- tetragonal CoFeNi in #107, (100) surface, 6.1 Å slab: EAM (force field) γ_surf 2.02 J m-2
- monoclinic AlGaO₃ in #12, (100) surface, 11.7 Å slab: PBE+D3 (remark: doubtful: it includes the strain energy of another functional's geometry) γ_surf 0.96 J m-2
- hexagonal niobium disilicide, (0001) surface, 8.8 Å slab: revPBE (remark: doubtful: it includes the strain energy of another functional's geometry) γ_surf 2.09 J m-2
- ZnSiN2 in R3m, (11-20) surface, 7.6 Å film: PET-OMAD-S (machine-learned potential) γ_surf 1.22 J m-2
- ScAlN2 in P3m1, (11-20) surface, 10.0 Å film: GGA-PBEsol γ_surf 1.52 J m-2
- orthorhombic AlGaP₂ in #26, (010) surface, 13.4 Å slab: GGA-PBE γ_surf 0.62 J m-2
- orthorhombic Al₃AsP₂ in #44, (010) surface, 5.9 Å slab: r²SCAN γ_surf 1.09 J m-2
- monoclinic Si₄TiV in #13, (001) surface, 8.7 Å slab: GGA-PBE (remark: doubtful: it includes the strain energy of another functional's geometry) γ_surf 1.95 J m-2
- orthorhombic AlAs₂Ga in #31, (110) surface, 7.2 Å slab: DFT-LDA (remark: doubtful: it includes the strain energy of another functional's geometry) γ_surf 1.21 J m-2
- cubic GaLi₂Pt in #216, (110) surface, 4.2 Å slab: PET-MAD-S 1.6 (machine-learned potential) γ_surf 0.85 J m-2
- CdSnPAs in R3m, (11-20) surface, 6.4 Å film: GGA-PBE (remark: doubtful: it includes the strain energy of another functional's geometry) γ_surf 0.41 J m-2
- monoclinic NbSe₃Ta in #11, (010) surface, 5.2 Å slab: PET-MAD-S 1.6 (machine-learned potential) γ_surf 0.82 J m-2
- monoclinic GeO₄Si in #14, (001) surface, 7.0 Å slab: GGA-PBEsol γ_surf 1.80 J m-2
- polar orthorhombic zirconia, (100) surface, 8.0 Å slab: r²SCAN (remark: doubtful: it includes the strain energy of another functional's geometry) γ_surf 1.43 J m-2 [observed: ZrO2 (monoclinic, P21/c): mean surface energy 1.9 J/m² (surface enthalpy, derived from experimental data)]
- trigonal As₂B₆N₃P in #157, (101̄0) surface, 8.9 Å slab: GGA-PBEsol (remark: doubtful: it includes the strain energy of another functional's geometry) γ_surf -0.77 J m-2
- cubic STaTe in #216, (001) surface, 16.0 Å slab: GGA-PBE γ_surf 0.24 J m-2
- zinc-blende mercury selenide, (110) surface, 4.3 Å slab: PET-OMAD-S (machine-learned potential) γ_surf 0.15 J m-2
- tetragonal tantalum tetratelluride in #124, (110) surface, 18.8 Å slab: PET-MAD-S 1.6 (machine-learned potential) γ_surf 0.09 J m-2
- CuPt-ordered As₂GaIn in #160, (112̄0) surface, 6.2 Å slab: PET-OMat-S (machine-learned potential) γ_surf 0.49 J m-2
- trigonal AlAs₃Ga₂ in #156, (112̄0) surface, 8.1 Å slab: r²SCAN (remark: doubtful: it includes the strain energy of another functional's geometry) γ_surf 0.75 J m-2
- RbC2N3 in Pbcm, (100) surface, 8.6 Å film: PW91 (remark: doubtful: it includes the strain energy of another functional's geometry) γ_surf 0.14 J m-2
- Ag2CuSn in P21/m, (010) surface, 9.1 Å film: GGA-PBEsol γ_surf 0.82 J m-2
- ZnSiO3 in C2/m, (100) surface, 11.8 Å film: r²SCAN (remark: doubtful: it includes the strain energy of another functional's geometry) γ_surf 1.93 J m-2
- CoNiAl2 in P4/mmm, (110) surface, 6.0 Å film: GGA-PBEsol γ_surf 2.08 J m-2